MACE-MPA-0 (machine-learned potential) predicts that Ag$_{2}$AsCd$_{2}$O$_{8}$P [Amm2] has an energy of formation of -1.40 eV per atom. r2SCAN+rVV10 gives a substitutional indium impurity at the tin site (InSn) in Sb$_{2}$Se$_{2}$SnTe$_{2}$ [R3m] (substitution level 1/4) a substitution energy of -0.13 eV. HSE06 gives a (001) slab of CdO (cadmium oxide) [Fm$\bar{3}$m] (film 11.8 angstroms in thickness) an electron affinity of 4.71 eV. r²SCAN gives the CNNbTa (010) surface [Cm] (film 4.5 angstroms in thickness) (remark: doubtful: it includes the strain energy of another functional's geometry) a surface energy of 3.00 J/m². PBEsol predicts that the Ru$_{2}$Si$_{2}$Y (100) surface [I4/mmm] (film 6.2 angstroms in thickness) has a surface energy of 2.43 J/m². PBEsol gives HfN$_{8}$Si$_{3}$Zr$_{2}$ [Pm] (remark: doubtful) a hole mass (harmonic mean over directions) of 1.708 m_e. MACE-MPA-0 (machine-learned potential) predicts that a substitutional aluminum impurity at the zinc site (AlZn) in stannite-type CuGaS$_{4}$Zn$_{2}$ (substitution level 1/8) has a substitution energy of -0.30 eV. WC gives a substitutional zinc impurity at the aluminum site (ZnAl) (next to 6 Al and 6 Mg) in Al$_{4}$Mg$_{3}$ [C2/m] (8.33% Zn doping) (remark: doubtful: the cells may differ in a second way, such as a distortion that only some of them made, so their differences needn't come from the stated change) a density of states within about 0.4 eV of the Fermi level of 0.390 states/eV per atom. RPBE predicts that a substitutional zirconium impurity at the barium site (ZrBa) in Ba$_{3}$C [P6$_{3}$/mcm] (16.7% Zr doping) has a density of states within about 0.4 eV of the Fermi level of 1.014 states/eV per atom. r2SCAN+rVV10 predicts that a 2D form of ordered ZrSnS$_{0.5}$Se$_{3.5}$ [Cm] (1-layer slab) has a density of states within about 0.2 eV of the Fermi level of 0.128 states/eV per atom. PBEsol gives FeGa$_{3}$O$_{6}$ [R3] an energy of formation of -1.75 eV per atom. PBEsol+D3 gives a 2D form of BiSSbTe$_{2}$ [R3m] (3-layer slab) (remark: doubtful) an ionization potential of 4.79 eV. AM05 gives the CoMo (101) surface [P4/mmm] (film 8.5 angstroms in thickness) (remark: doubtful: it includes the strain energy of another functional's geometry) a surface energy of 3.10 J/m². HSEsol gives the (11-20) surface of ScY2AlO6 [P-6m2] (5.3 Å film) a calculated band gap of 4.32 eV. PBEsol predicts that FeHfNiO$_{6}$Ti [R3] has a volume of 10.6 Å³ per atom. PBEsol gives AlCoCu [F$\bar{4}$3m] (remark: doubtful: two programs disagree under PBEsol) a largest spin moment on one atom of 0.644 μB. HSE06@PBE predicts that a sheet of In2SeS (remark: doubtful) has an electron affinity of 4.29 eV. WC predicts that a neutral lithium-site vacancy (VLi) (site 1 of 3) in Li$_{5}$O$_{5}$Ta [C2/m] (33-atom host supercell) has a net spin moment of the cell of 1 μB and a largest spin moment on one atom of 0.129 μB. PBEsol gives the Ni$_{3}$Sb$_{2}$Sn$_{2}$ (001) surface [C2/m] (film 10.2 angstroms in thickness) a mean distance to the nearest neighbour of 2.543 Å, a distance between the film's outermost nuclei of 8.325 Å and a shortest distance between two atoms of 2.449 Å. PBEsol gives the (010) surface of NiAl3 [P21/m] (4.3 Å film) a work function of 4.46 eV. LDA gives BiSe$_{4}$Ta [Cm] (remark: doubtful: it includes the strain energy of another functional's geometry) an energy of formation of -0.41 eV per atom. PBEsol gives CoTaNbO6 [Cm] a density of 6.618 g/cm³, a mean distance to the nearest neighbour of 1.872 Å, a lattice constant a of 9.772 Å, a lattice constant b of 3.744 Å, a lattice constant c of 6.489 Å and a β of the conventional cell of 115.0 °. r²SCAN gives a neutral F interstitial in Ta2F [Fmmm] (36-atom cell, Ta-rich) a defect formation energy of -0.96 eV. PBEsol gives ordered Mg$_{0.75}$Zn$_{0.25}$S [Cmmm] a lattice constant a of 7.263 Å, a lattice constant b of 10.30 Å and a lattice constant c of 3.634 Å.